Computed values

With DFT (PBEsol), we obtain for Sb_5/β-Si3N4(10-10), NH2 density 4.5 nm⁻², NH density 4.5 nm⁻² (most stable structure located, not reacted with the substrate) (remark: the same calculation in r2SCAN+rVV10 missed its lab check) a −E_form per atom of the adsorbed cluster, relative to isolated adatoms (positive = stable) of 1.96 eV, an energy to remove one atom from the cluster as an isolated adatom of 1.29 eV, a per-atom atomisation energy of the adsorbed cluster into gas-phase atoms, leaving the clean slab of 2.52 eV and an energy required to break up into separate 3- and 2-atom clusters on the surface of 1.42 eV.
With DFT (PBEsol), we obtain for Bi5 cluster adsorbed on clean RuO2(110) (most stable structure located, not reacted with the substrate) (remark: the same calculation in r2SCAN+rVV10 missed its lab check; the slab's magnetism may be an artefact) a −E_form per atom of the adsorbed cluster, relative to isolated adatoms (positive = stable) of 0.47 eV, an energy to remove one atom from the cluster as an isolated adatom of 0.42 eV, a per-atom atomisation energy of the adsorbed cluster into gas-phase atoms, leaving the clean slab of 3.19 eV and an energy required to break up into separate 3- and 2-atom clusters on the surface of -0.04 eV.
With DFT (PBEsol), we obtain for a 3-atom Sb cluster on TiN(111) capped by 1 ML O occupying the N sites of the following layer (most stable structure located, not reacted with the substrate) (remark: the same calculation in r2SCAN+rVV10 missed its lab check; an idealized termination) a −E_form per atom of the adsorbed cluster, relative to isolated adatoms (positive = stable) of 1.45 eV, an energy to remove one atom from the cluster as an isolated adatom of 2.47 eV and a per-atom atomisation energy of the adsorbed cluster into gas-phase atoms, leaving the clean slab of 2.48 eV.
Calculations on a 4-atom Sb cluster on Si(100)-(2×1):H with one H on each dimer atom (most stable structure located, not reacted with the substrate) with r²SCAN+rVV10 (remark: this method missed its lab check; a much lower form may have been missed; rests on an intact structure that is metastable against reacting with the surface; the flat form isn't level) yield a −E_form per atom of the adsorbed cluster, relative to isolated adatoms (positive = stable) of 2.14 eV, an energy to remove one atom from the cluster as an isolated adatom of 3.62 eV and an energy required to break up into separate 2- and 2-atom clusters on the surface of 3.27 eV.